TiBr<sub>2</sub>* + H* → TiBr* + HBr* over Si/Ti-terminated C54-TiSi<sub>2</sub>(131), axes labelled so that a < b < c | r2SCAN+rVV10//rev-vdW-DF2 (remark: the same calculation in rev-vdW-DF2 missed its lab check; no saddle, and the path may rise further) | energy of the highest point on the proposed path relative to the reactants adsorbed separately 2.75 eV